[MACE-MPA-0 (machine-learned potential)] CdPb2SeTe2 (P3m1, #156), neutral O interstitial defect, 24-atom host supercell, chemical potentials taken from the elemental phases: E_form = -0.90 eV